r²SCAN predicts that Cu5Sn (C2/m, #12) (keeping the Pt5Sn lattice) has a density of states N(E) averaged over approximately E_F ± 0.2 eV of 0.307 states/eV per atom.

MS-B86bl gives Zr2TiCu (P4_2/mmc, #131) a density of states N(E) averaged over approximately E_F ± 0.2 eV of 1.254 states/eV per atom.

PBEsol predicts that VMn2 (C2/m) has a density of states N(E) averaged over approximately E_F ± 0.2 eV of 1.215 states/eV per atom, a spin polarisation in the vicinity of the Fermi level of 5.23 %, a G_VRH of 126.3 GPa, a Hill-averaged Young's modulus of 327.6 GPa, a max. atomic spin moment m_s of 0.152 μ_B and a Poisson's ratio ν_H in the Hill approximation of 0.297.

r²SCAN gives LaPtSb (I4_1md, #109) a density of states N(E) averaged over approximately E_F ± 0.2 eV of 0.480 states/eV per atom, an unscreened plasma energy averaged over polarisation directions of 2.386 eV, a free-carrier plasma energy in the ab plane of 2.655 eV, a Drude plasma frequency for light polarized along c of 1.728 eV, an orientation-averaged ρλ product of 31.95 10⁻¹⁶ Ω m² and an in-plane ρλ product of 25.52 10⁻¹⁶ Ω m².

r²SCAN-L gives Hf2WN3 (Immm, #71) (keeping the Hf2CrN3 lattice) a density of states N(E) averaged over approximately E_F ± 0.2 eV of 0.322 states/eV per atom.

mBEEF predicts that ordered In0.25Ga0.75P0.25Sb0.75 (P3m1, #156) (-3% uniaxial deformation along [1-100]) has a density of states N(E) averaged over approximately E_F ± 0.2 eV of 0.066 states/eV per atom.

r²SCAN predicts that Hf2WB2 (P4/mbm, #127) (keeping the Ta2WB2 lattice) has a density of states N(E) averaged over approximately E_F ± 0.2 eV of 0.393 states/eV per atom.

r²SCAN gives BaPtZnAl2 (I4mm, #107) a density of states N(E) averaged over approximately E_F ± 0.2 eV of 0.621 states/eV per atom, an unscreened plasma energy averaged over polarisation directions of 4.940 eV, a free-carrier plasma energy in the ab plane of 5.407 eV, a Drude plasma frequency for light polarized along c of 3.841 eV, an orientation-averaged ρλ product of 11.61 10⁻¹⁶ Ω m² and an in-plane ρλ product of 9.623 10⁻¹⁶ Ω m².

HSEsol predicts that Hf2C (P-3m1, #164) has a density of states N(E) averaged over approximately E_F ± 0.2 eV of 0.466 states/eV per atom and a mean magnitude of the group velocity on the Fermi surface of 4.382 10⁵ m/s.

LDA gives Ga2GeTe4 (C2/m, #12) (keeping the Sc2GeTe4 lattice) a density of states N(E) averaged over approximately E_F ± 0.2 eV of 0.421 states/eV per atom.

r²SCAN+SOC gives Al5P2As2Bi (R3m) (-1% biaxial strain in the (0001) plane) a density of states N(E) averaged over approximately E_F ± 0.2 eV of 0.070 states/eV per atom.

HSE03 predicts that CaSrGaSi (Amm2, #38) has a density of states N(E) averaged over approximately E_F ± 0.2 eV of 0.283 states/eV per atom.

HSE06 gives Ta2Ru3Al (P4/mmm, #123) a density of states N(E) averaged over approximately E_F ± 0.2 eV of 0.516 states/eV per atom, a G_VRH of 109.6 GPa, a Hill-averaged Young's modulus of 288.3 GPa, a second-order elastic constant C11 of 367.5 GPa, a second-order elastic constant C12 of 205.2 GPa and a second-order elastic constant C13 of 194.4 GPa.

BLYP gives BaSr2La (P4/mmm, #123) (remark: doubtful: it relaxed to a cell whose proportions differ from the given one's by over 8%) a density of states N(E) averaged over approximately E_F ± 0.2 eV of 1.462 states/eV per atom and a mean magnitude of the group velocity on the Fermi surface of 2.087 10⁵ m/s.

HSE06 gives V2AuCu (P4/mmm, #123) a density of states N(E) averaged over approximately E_F ± 0.2 eV of 0.702 states/eV per atom and a mean magnitude of the group velocity on the Fermi surface of 3.953 10⁵ m/s.

optB88-vdW gives ordered PbSi0.5Ge1.5 (P3m1, #156) a density of states N(E) averaged over approximately E_F ± 0.2 eV of 0.160 states/eV per atom.